Q: What does r2SCAN+D3(BJ)-ATM give for Na2Rb3I5 (Immm)?
A: The formation energy is -1.79 eV per atom.

Task: estimate the DFT-r2SCAN result for La3As2Se (Immm).
Answer: formation energy -2.04 eV per atom

Q: What does SevenNet-l3i5 (machine-learned potential) give for Ni3Ta (Pm-3m)?
A: The formation energy is -0.29 eV per atom.

Task: estimate the optB86b-vdW result for NiAlW2 (Pmm2).
Answer: formation energy 0.09 eV per atom

Q: What does MACE-MPA-0 (machine-learned potential) give for MnCd3Se4 (P-42m)?
A: The formation energy is -0.59 eV per atom.

Task: estimate the DFT-HSE06 result for NaCa2PO (P4/mmm).
Answer: formation energy -1.68 eV per atom

Q: What does rVV10 give for InGa3Te3S (P3m1)?
A: The formation energy is -0.39 eV per atom.

Task: estimate the DFT (LDA) result for K5H4F (Immm) (remark: doubtful: it includes the strain energy of another functional's geometry).
Answer: formation energy -0.82 eV per atom

Task: estimate the optB86b-vdW result for Ru2VZr (P4/mmm).
Answer: formation energy -0.35 eV per atom

Q: What does r2SCAN+D3(BJ) give for Hf3STe3Se2 (P1)?
A: The formation energy is -1.31 eV per atom.

Q: What does optB88-vdW give for PtPd2Rh3O6 (C2/m) (remark: doubtful: it includes the strain energy of another functional's geometry)?
A: The formation energy is -0.78 eV per atom.

Task: estimate the RPA@r2SCAN result for InTa2C (R3m).
Answer: formation energy -0.48 eV per atom

Task: estimate the DFT-r2SCAN result for ScLaSe2 (R3m).
Answer: formation energy -2.00 eV per atom

Q: What does DFT-r2SCAN give for V3TaTi4C4 (R3m)?
A: The formation energy is -0.63 eV per atom.

Task: estimate the DFT-HSE06 result for WTiRuNi (Pmmm).
Answer: formation energy -0.12 eV per atom

Task: estimate the DFT (LDA) result for MoCr2V2 (Amm2) (remark: doubtful: it includes the strain energy of another functional's geometry).
Answer: formation energy -0.05 eV per atom

Q: What does MACE-MPA-0 (machine-learned potential) give for Pb2SrBaO6 (I-42m)?
A: The formation energy is -1.85 eV per atom.

Q: What does r2SCAN+D3(BJ) give for SnCdNa2SeS3 (P1) (remark: doubtful: it includes the strain energy of another functional's geometry)?
A: The formation energy is -0.98 eV per atom.

Task: estimate the DFT-HSE06 result for Cu4SrBa (P6/mmm) (remark: doubtful: it includes the strain energy of another functional's geometry).
Answer: formation energy -0.04 eV per atom

Q: What does DFT-r2SCAN give for Ag5ZrO3 (P31m)?
A: The formation energy is -0.90 eV per atom.

When TiBaO3 (P4mm) is measured, the formation enthalpy is -1659.8 kJ/mol (298 K).
Q: What does RPA@r2SCAN give for cubic TiBaO3 (Pm-3m)?
A: The formation energy is -3.36 eV per atom.

Task: estimate the DFT-HSE06 result for Pd2AuZn3 (P4/mmm).
Answer: formation energy -0.56 eV per atom

Q: What does rMS-RPBEl give for Pd2VNb (P4/mmm)?
A: The formation energy is -0.31 eV per atom.

Q: What does DFT-PBEsol give for Cu7Rh (Fm-3m)?
A: The formation energy is 0.01 eV per atom.